Computed values

According to LDA, a neutral H interstitial defect (H_i) in ZrAgCsF6 (P312) (relative to the pure elements, supercell of 27 atoms) (remark: doubtful: it includes the strain energy of another functional's geometry) has a ΔEf of 0.88 eV. According to r²SCAN, a neutral Se antisite on the Te site (Se_Te) (site 4 of 6) in a sheet of Bi5SbSe3Te6 (relative to the pure elements, supercell of 30 atoms) has a ΔEf of -0.16 eV.